First-principles data

r2SCAN gives Y2Pt2In (P4/mbm) (+3% biaxial strain in the (001) plane) (remark: doubtful) a density of states within about 0.2 eV of the Fermi level of 0.453 states/eV per atom.
PBEsol predicts that tetragonal ordered W1.5Mo1.5Ni (P4mm) has a lowest optical phonon at the zone centre (negative if imaginary) of 118.4 cm⁻¹.
r2SCAN predicts that orthorhombic Sn6V2Nb (C222) has a density of states within about 0.2 eV of the Fermi level of 0.275 states/eV per atom, a spin polarisation near the Fermi level of -61.39 % and a largest spin moment on one atom of 1.757 μB.
DD-RSH-CAM predicts that RbMnSb (P4/nmm) has a theoretical band gap of 1.6 eV.
rev-vdW-DF2 predicts that tetragonal Ir3MoHf4 (I4/mmm) has a density of states within about 0.2 eV of the Fermi level of 0.379 states/eV per atom.
SevenNet-l3i5 (machine-learned potential) gives tetragonal AlNaSiO4 (I-4) a bulk modulus of 56 GPa. In experiments on AlNaSiO4 (calcium ferrite type, Pnma), the bulk modulus is 220 GPa.
WC predicts that MnCo2Ga3 (P4/mmm) (at 12 GPa) has a volume of 11 Å³ per atom.
PET-OMat-S (machine-learned potential) gives cubic AgPt4Mg (F-43m) a volume of 18 Å³ per atom.
r2SCAN predicts that tetragonal Ni2UP2 (I4/mmm) (ε = +2.25% along [110], all other strain components zero) has a density of states within about 0.2 eV of the Fermi level of 0.673 states/eV per atom, a spin polarisation near the Fermi level of 38.69 % and a largest spin moment on one atom of 2.214 μB.
MACE-MPA-0 (machine-learned potential) gives tetragonal Zn2AuTi (P4/mmm) (remark: without LO-TO splitting) a top optical phonon of 210 cm⁻¹.
PBEsol gives trigonal Pb2Ge3C (P3m1) a bulk modulus of 56 GPa.
HSE06+D3 gives hexagonal SiHBr3 (P63) (at a pressure of 4 GPa) a volume of 23 Å³ per atom.
r2SCAN gives hexagonal Al6Ga2Mn (P-62m) (under uniaxial strain of +2% in the [0001] direction) a lattice constant a of 7.087 Å, a lattice constant c of 3.223 Å, a density of 4.221 g/cm³, a mean distance to the nearest neighbour of 2.527 Å, a shortest distance from Ga to its first shell of neighbours of 2.660 Å and a longest distance from Ga to its first shell of neighbours of 2.790 Å.
SCAN gives cubic CuCoRhTi (F-43m) a density of states within about 0.2 eV of the Fermi level of 0.822 states/eV per atom, a mean Fermi velocity of 2.420 10⁵ m/s, a spin polarisation near the Fermi level of -72.63 % and a largest spin moment on one atom of 1.400 μB.
PET-OMAD-S (machine-learned potential) gives tetragonal Ag6SrSi2 (P4/mmm) (remark: without LO-TO splitting) a top optical phonon of 361 cm⁻¹.
LAK predicts that monoclinic Ni2Pt2GeSi3 (Pm) (remark: doubtful: it includes the strain energy of another functional's geometry) has an energy of formation of -0.4 eV per atom.
MACE-MPA-0+D3(BJ) (machine-learned potential) predicts that monoclinic Cu2LuYTe4 (P2/m) has a volume of 26 Å³ per atom.
evGW0@PBEsol gives monoclinic ZnPb5Se6 (C2/m) (under uniaxial strain of +1% in the [001] direction) a theoretical smallest direct gap of 0.910 eV.
MACE-MPA-0 (machine-learned potential) gives monoclinic NbTiZr2Si4 (Pm) a volume of 16 Å³ per atom.
rMS-RPBEl predicts that cubic Ni8N (Fm-3m) (ε = +1.5% along [001], all other strain components zero) has a net moment of 0.4 μB per atom.
PBEsol gives orthorhombic NiY2Ge6 (Amm2) a volume of 19 Å³ per atom.
LDA gives Ag5Cu2 (I4/mmm) a density of states within about 0.2 eV of the Fermi level of 0.286 states/eV per atom.
r2SCAN predicts that monoclinic Pt3CuAu2La2 (Cm) ((001) in-plane biaxial strain of +1.2%) has a longest distance from Pt to its first shell of neighbours of 3.215 Å and a strain normal to the (001) plane of -1.412 %.
optB86b-vdW gives trigonal Zr2HfSe6 (P-31c) a hole mass (harmonic mean over directions) of 0.244 m_e.
PBEsol predicts that orthorhombic ordered Ga0.5Al0.5Bi (Aem2) has a density of 6.701 g/cm³, a mean distance to the nearest neighbour of 2.742 Å, a lattice constant a of 8.997 Å, a lattice constant b of 8.976 Å and a lattice constant c of 12.63 Å.
r2SCAN gives tetragonal ZrHf2GeO8 (I-42m) an energy of formation of -3.4 eV per atom.
HSE06 gives B2 cobalt aluminide a bulk modulus of 205 GPa. In experiments on it, the bulk modulus is 162 GPa (CsCl type).
HSE06 gives orthorhombic Mo3CAs (Cmcm) a density of states within about 0.2 eV of the Fermi level of 0.549 states/eV per atom.
SevenNet-0 (machine-learned potential) gives rhombohedral Sc2MgSiSe6 (R-3) a lowest optical phonon at the zone centre (negative if imaginary) of 77.73 cm⁻¹.
GLLB-SC gives SrTa2O6 (P-31m) a hole mass (harmonic mean over directions) of 1.472 m_e.
LAK predicts that tetragonal GaAlIr2Fe2Hf2 (P-4m2) has a median energy of the optical transitions of 2.816 eV.
HSE06 gives monoclinic Sn4Cu2La3 (C2/m) a volume of 27 Å³ per atom.